Computed values

clean Ru(0001), band of the antisymmetric Ru-C stretch of CH bonded to two C and two Ru (mixed with the antisymmetric Ru-C stretch of CH bonded to two C and Ru; one mode per cell) at the reacting site after the step RuCp2 → C10H9Ru* + H* (RuCp2 dissociates at a C-H bond of a ring), computational cell 1.0 nm² in area
functional: rev-vdW-DF2
remark: such values missed their lab check in r2SCAN+rVV10; the product may have lower forms
harmonic wavenumber: 438 cm-1

polar orthorhombic HfO2 in Pca21, orthorhombic, scandium-on-hafnium substitution paired with a nitrogen-on-oxygen substitution, charge +1, spin 1/2, on the O site with 3 Hf at a mean 2.10 Å, about C1 symmetry, nucleus: Hf with 7 O at 2.05 to 2.41 Å, 3.22 Å from the atom with the most spin
functional: HSE06 hybrid DFT
remark: the electron may be partly the host's own
net spin on the atom (in its Voronoi cell): 0.008 electrons
net p spin on the atom (in its PAW sphere): 0.001 electrons
net d spin on the atom (in its PAW sphere): 0.005 electrons

amorphous In-Ga mixed oxide with a molar In-to-Ga ratio of 1:1, Ga atom (neighbours O at 1.87, 1.87, 1.95, 1.98 and 2.20 Å; nearest metal Ga at 2.89 Å; 2.14 Å from the defect) at an O vacancy (charge +2; the missing O was bonded to 2 In and 2 Ga; nearest metals Ga at 2.0 Å, Ga at 2.1 Å, In at 2.4 Å, In at 2.5 Å and Ga at 3.2 Å)
functional: HSE06 ΔSCF on r²SCAN geometries
remark: not checked against measurements; a learned potential made the glass; without the cell's charged background, about 0.2 eV higher per unit of positive charge
core-level Ga 2p binding-energy shift (relative to its element's mean in the defect-free film): 0.04 eV

Nb(CH3)3Cl2* → Nb(CH3)3Cl* + Cl* on Si-terminated NbSi2(10-12) with 13.7 Si/nm² preadsorbed, slab area 1.53 × 10⁻¹⁴ cm² per cell
functional: RPBE//rev-vdW-DF2
remark: an adsorbed state may be short-lived; a ligand has nearly left the adsorbed molecule; the layer has a lower arrangement that the search missed; the barrier may be too high, as the path starts above the reactants' lowest state; the reactant is unbound in this method, so this means little
activation barrier from the adsorbed reactant: 1.07 eV

OH-terminated m-ZrO2(-111) (4.5 bridging OH nm⁻²), intact adsorbed SiH4, adsorption density 0.75 nm⁻²
functional: r²SCAN on r²SCAN+rVV10 geometries
remark: a bond of the surface opens
shift of the vacuum level by the adsorbate (relative to the adsorbate-free surface): 0.39 eV

amorphous In-Ga mixed oxide with a molar In-to-Ga ratio of 1:2, Ga atom (bonded to 4 O; 4.00 Å from the defect) at interstitial H (charge -1; as H on metal; nearest metals Ga at 1.5 Å, In at 2.7 Å, Ga at 2.8 Å, Ga at 3.5 Å and Ga at 3.6 Å)
functional: r2SCAN meta-GGA
remark: not checked against measurements; a learned potential made the glass; usually not the lowest form at this charge; includes a lasting rearrangement of the glass; without the cell's charged background, about 0.2 eV higher per unit of positive charge; with the core hole its sign may differ
initial-state Ga 1s binding-energy shift (relative to its element's mean in the defect-free film): 0.13 eV
initial-state Ga 1s binding-energy shift (relative to the same atom without the defect): -0.17 eV

amorphous In-Zn mixed oxide with a molar In-to-Zn ratio of 1:2, O atom (bonded to 4 In; 2.63 Å from the defect) at an O vacancy (charge 0; the missing O was bonded to 2 In and 2 Zn; nearest metals Zn at 1.7 Å, In at 2.1 Å, In at 2.1 Å, Zn at 2.7 Å and Zn at 3.3 Å)
functional: r2SCAN meta-GGA
remark: such values missed their lab check; a learned potential made the glass; it may ionize in a larger cell
quadrupole coupling C_Q of ¹⁷O: 2.23 MHz
field-gradient asymmetry η: 0.37

Ge(100)-(2×1), with one OH and one H on each dimer, and every OH on the same side of the row, band of the antisymmetric Hf-N stretch of N bonded to two C and Hf (mixed with the N-C stretch of CH2 bonded to C and N; rock of CH3 bonded to N; one mode per cell) at the reacting site after the step O-H* + Hf(NEtMe)4 → O-Hf(NEtMe)3* + HNEtMe, 1.3 nm² cell
functional: DFT (PBEsol)
remark: not checked against measurements; the product may have lower forms
infrared intensity (per cell, field normal to the surface): 0.5 km/mol

amorphous Ga-Zn mixed oxide with a molar Ga-to-Zn ratio of 2:1, O atom (bonded to 2 Ga and 1 Zn; 3.08 Å from the defect) at interstitial H (charge -1; as a hydroxyl; nearest metals Ga at 2.4 Å, Zn at 2.7 Å, Ga at 2.7 Å, Ga at 3.0 Å and Zn at 3.1 Å)
functional: r2SCAN meta-GGA
remark: not checked against measurements; a learned potential made the glass; metals trap two of the electrons; without the cell's charged background, about 0.2 eV higher per unit of positive charge; with the core hole its sign may differ
initial-state O 1s binding-energy shift (relative to its element's mean in the defect-free film): -0.08 eV
initial-state O 1s binding-energy shift (relative to the same atom without the defect): 0.14 eV

a free-standing (001) film of 6 cation layers cut from monoclinic (P21/c) Hf0.5Zr0.5O2, Hf and Zr in alternate planes, 2×1 cell, bare, doped with 2 Nd for Hf and 1 O vacancy per 53 Å² cell, dopants in the middle layers
functional: r²SCAN+rVV10
remark: not checked against measurements; its sign can depend on which middle layer the dopants took
change on doping in the vacuum-level step (face with the higher vacuum level before doping minus face with the lower vacuum level before doping): -0.28 eV

Sn(NMe2)4 adsorbed on bare bixbyite In2O3(111), coverage 0.56 × 10¹⁴ cm⁻², molecular state
functional: r²SCAN+rVV10
remark: a bond of the surface opens
shortest bond from adsorbate N to surface In: 2.32 Å
shortest bond from adsorbate Sn to surface O: 2.19 Å
largest change in Sn-N bond length on adsorption: 0.146 Å
largest change in C-N bond length on adsorption: 0.033 Å
largest change in C-H bond length on adsorption: -0.013 Å

gaseous SiCl2(AsH3), name: (arsine)dichlorosilicon
functional: G0W0@ωB97X-D3(BJ)//ωB97X-D3(BJ)
binding energy of occupied level 7 (counted from the highest, with levels of like energy grouped): 13.2 eV
binding energy of occupied level 8 (counted from the highest, with levels of like energy grouped): 14.6 eV
binding energy of occupied level 9 (counted from the highest, with levels of like energy grouped): 16.4 eV

pre-reaction adduct of WO2Cl2 and (CH3)2NNH2 on the gas-phase protolysis path yielding WO2(CH3N(CH3)NH)Cl + HCl, spin singlet
functional: PW6B95-D3(BJ)//ωB97X-D3(BJ)
remark: not checked against measurements
enthalpy at 298 K relative to the separated reactants: -96.2 kJ/mol

atomic O on the Ru/Si-terminated CsCl-type RuSi(110) surface, least strongly bound atom of the O adlayer (9.6 nm⁻², 7 per cell), lowest-energy site, other adatoms remaining on the surface
functional: rev-vdW-DF2
remark: the layer reconstructs the surface, and other reconstructions may be lower; metastable, as a structure with another adatom moved lies lower
height of O above the clean surface's top atoms: 0.75 Å
distance from O to the nearest Si: 1.67 Å
distance from O to the nearest Ru: 2.01 Å
distance from O to the nearest other O of the layer: 2.55 Å
Bader charge of O: -1.22 e

titanium silicide (TiSi) in Pnma, orthorhombic, molybdenum-on-titanium substitution, chemical-potential range limited by precipitation of the pure elements or by vacancies forming spontaneously, without other compounds as competing phases
functional: RPBE on r²SCAN geometries
remark: not checked against measurements
solution energy (Ti-rich, Mo from bulk Mo): 0.99 eV
solution energy (Si-rich, Mo from bulk Mo): -0.49 eV

zinc-blende AlAs, tellurium-on-arsenic substitution paired with a carbon-on-arsenic substitution, charge 0, atom: Te with 4 Al at 2.67 to 2.77 Å, part of the defect
functional: r²SCAN ΔSCF
remark: such values missed their lab check, which had only other elements; one k-point can split like atoms by about 0.3 eV
core-level Te 3d binding-energy shift (relative to Te on As's site at charge +1): -0.38 eV
initial-state part of the Te 3d shift (relative to Te on As's site at charge +1): -0.37 eV
final-state (screening) part of the Te 3d shift (relative to Te on As's site at charge +1): -0.01 eV